| crystal | case | theory | remark | O 1s core-level binding energy (CLBE, from the surface's pre-adsorption vacuum level, aligned to one measured peak) [eV] | ΔEB(O 1s) relative to the substrate line [eV] | initial-state component of the O 1s binding energy shift with respect to the substrate line [eV] | final-state component of the O 1s CLS (referenced to the substrate line) [eV] |
|---|---|---|---|---|---|---|---|
| hydroxylated α-Al2O3(0001) surface with 15.3 bridging OH groups per nm² | O atom (in AlHO; bonded to H and Al) of the adsorbed product of the step (O)2AlMe* + H2O → (O)2Al(OH)* + CH4 (earlier: AlMe3 monomer binds at O-H and loses Me as CH4, then the grafted group loses Me as CH4 to another O-H), coverage 0.73 per nm² | r²SCAN ΔSCF on r²SCAN+rVV10 geometries | its lab check passed, but had no case like this; the product may have lower forms | 536.18 | 1.94 | 0.58 | 1.36 |